DFT (PBEsol) predicts that Li14MnCuO9 [P3, No. 143] has a density of states within about 0.4 eV of the Fermi energy of 0.399 states/eV per atom, a DOS spin polarization near EF of 55.01 %, a largest atomic spin magnetic moment of 3.269 μB and a mixing enthalpy with respect to P-3 Li14Mn2O9 and P-3 Li14Cu2O9 of -15.01 meV/atom.

DFT (PBEsol) predicts that t-tellurium(0001) surface (t_film = 15.9 Å) has an average nearest-neighbour interatomic distance of 2.838 Å, a separation of the film's two opposite outermost atomic planes of 13.11 Å and a minimum distance between any two atoms of 2.761 Å.

r2SCAN+D3(BJ) gives I substituting for Se (site 4 of 5) in Hf4ZrS5Se5 [P3m1] (1 in 15) (remark: doubtful) a total magnetic moment per cell of 0.488 μB and a largest atomic spin magnetic moment of 0.074 μB.

r2SCAN+SOC predicts that Y3C2(11-20) surface [R-3m, No. 166] (t_film = 3.6 Å) has a workfunction of 2.02 eV.